DFT results

gas-phase reaction [Sc(SiH3)3]2 → 2 Sc(SiH3)3 | CCSD(T)//PBE0-D3(BJ) (remark: not checked against measurements) | dissociation enthalpy at 298 K 371.4 kJ/mol
bare W(100), one impact of a neutral 15 eV He atom, incident along the normal, on a line that passes 0.70 Å from W at the top and 1.57 Å from W 1.5 Å below the top, slab at 0 K, at the moment of the greatest force on the projectile | r²SCAN+rVV10 on r²SCAN geometries (remark: not checked against measurements; one trajectory, not a mean) | potential energy (relative to the slab at rest and the projectile far away) 10.03 eV
gaseous GeH2(thf), name: dihydrido(tetrahydrofuran)germanium | B2GP-PLYP-D3(BJ)//ωB97X-D3(BJ) (remark: not checked against measurements) | vertical ionization energy 7.82 eV | adiabatic ionization energy 6.95 eV | adiabatic electron affinity (the anion is in loosely held pieces) 0.51 eV | anion vertical detachment energy (the anion is in loosely held pieces) 1.28 eV
gaseous AlMe(NHtBu), name: (tert-butylamido)(methyl)aluminium | B2GP-PLYP-D3(BJ)//ωB97X-D3(BJ) (remark: not checked against measurements) | vertical ionization energy 6.97 eV | adiabatic ionization energy 5.85 eV | vertical electron affinity 0.55 eV | adiabatic electron affinity 0.89 eV | anion vertical detachment energy 1.15 eV
H_i in amorphous InGaZnO4 generated with a cooling rate of 3 K/ps, simulation cell of 168 atoms, sample ID 4 | DFT-HSE06 (remark: a learned potential made the glass; not checked against measurements; the RPA puts such levels lower in energy) | transition level below conduction band (+1/-1, between each charge's most stable site, counting only the hydride at -1) -0.93 eV | transition level below conduction band (+1/-1, between each charge's most stable site) -0.74 eV
the gas-phase reaction Al(CH3)3 + cyclo[NHSiH2NHSiH2] → Al(NHSiH2NHSiH2CH3)(CH3)2, second reactant: a molecular model of a silazane ring of two Si; surface modeled: silicon nitride | ωB97X-D3(BJ) (remark: a structure keeps a stray imaginary mode) | Si-N distance (reacting bond in the second reactant) 1.73 Å | Si-N Mayer bond order (reacting bond in the second reactant) 1.05 | Hirshfeld charge on the Si at the reaction site in the second reactant 0.42 e
the reaction Ru(C2H5)Cp(CO)2* → Ru(C2H5)Cp(CO)* + CO* on Ru(0001) | harmonic transition-state theory on RPBE//rev-vdW-DF2 | log10 of the forward rate constant in s⁻¹ (200 °C) 13.0 | log10 of the forward rate constant in s⁻¹ (300 °C) 13.1 | log10 of the forward rate constant in s⁻¹ (400 °C) 13.1 | log10 of the backward rate constant in s⁻¹ (300 °C, per site at unit coverages) 5.3 | log10 of the reaction probability per collision from the gas (300 °C) -3.6
monoclinic P21/c phase of ZrO2 with 6.25% of its cations replaced by La, one adjacent cation plane after another along the c axis of the polar phase, and 1.56% of its O atoms removed for charge neutrality, Zr30La2O63 supercell, zero stress | r²SCAN+rVV10 | mean Bader charge of La 2.10 e | mean Bader charge of Zr 2.68 e | mean Bader charge of O -1.34 e
HfO2 (polar orthorhombic Pca2₁) doped with Mg on 3.12% of the cation sublattice and charge-balanced by vacancies on 1.56% of O sites, Hf31MgO63 SQS supercell, one configuration, matched to the polar phase's (001) plane at -3% biaxial strain, own lowest-energy orientation | r²SCAN+rVV10 (remark: not checked against measurements) | shortest edge of the pseudocubic cell 4.865 Å | middle edge of the pseudocubic cell 5.066 Å | longest edge of the pseudocubic cell 5.282 Å
wurtzite-structure AlN with 25% of its cation sites occupied by Sc, fully relaxed, single Al36Sc12N48 SQS, single domain | DFT-r2SCAN | piezoelectric constant d33 13.8 pm/V | piezoelectric constant d31 -5.1 pm/V | piezoelectric constant d15 -2.3 pm/V | piezoelectric constant d33,f of a clamped film (along c) 8.66 pm/V
the gas-phase dissociative electron attachment e⁻ + EtCOOH → CH2C(O)OH + CH3⁻, parent molecule: propionic acid | B2GP-PLYP-D3(BJ)//ωB97X-D3(BJ) (remark: not checked against measurements) | thermochemical threshold energy at 0 K 3.64 eV
the reaction Mo(C6H6)(CO)3* + O* → Mo(CO)3* + cyclo[CH(O)CHCHCHCHCH]* on Mo(110) | RPBE//rev-vdW-DF2 (remark: only an estimate, as no saddle converged) | activation barrier from the separately adsorbed reactants 3.62 eV
the gas-phase oxidative addition Pt(CH3)2(cod) + CH4 → PtH(CH3)3(cod), cod: 1,5-cyclooctadiene | transition-state theory with Eckart tunneling on ωB97M-V//ωB97X-D3(BJ) (remark: this method missed its lab check on rates; may be far slower at low pressure) | log10 of the reaction probability per collision (100 °C, high-pressure limit) -33.3 | log10 of the reaction probability per collision (200 °C, high-pressure limit) -27.2 | log10 of the reaction probability per collision (300 °C, high-pressure limit) -23.2 | log10 of the reaction probability per collision (400 °C, high-pressure limit) -20.4
beta-gallium oxide [C2/m, No. 12], sulfur dopant on an oxygen site (S_{O}), O_3c site (2 oct. Ga nearest neighbors), charge-neutral, defect conc. 1E20/cm³ | r²SCAN + T-matrix and Boltzmann transport (remark: this method missed its lab check; the longest shear waves are probably too slow) | mean phonon-defect scattering rate from the force-constant change alone (1 THz) 0.062 ns⁻¹
clean TiN(100), tris(dimethylamino)(methyl)silane adsorbed, supercell area of 1.16 nm² | transition-state theory on r²SCAN+rVV10 (remark: not checked against measurements) | Arrhenius activation energy of molecular desorption (250 °C) 1.19 eV | log10 of the prefactor of molecular desorption in s⁻¹ (250 °C) 21.2 | log10 of the rate constant of molecular desorption in s⁻¹ (150 °C) 7.0 | log10 of the rate constant of molecular desorption in s⁻¹ (250 °C) 9.8 | log10 of the rate constant of molecular desorption in s⁻¹ (350 °C) 11.6 | log10 of the rate constant of molecular desorption in s⁻¹ (450 °C) 12.9
HOAc on an otherwise adsorbate-free Cu(111) facet, non-dissociative adsorption, θ = 1.14 nm⁻² | vdW-DF2 (remark: the same calculation in r2SCAN+rVV10 missed its lab check) | adsorption energy (negative if bound) -0.34 eV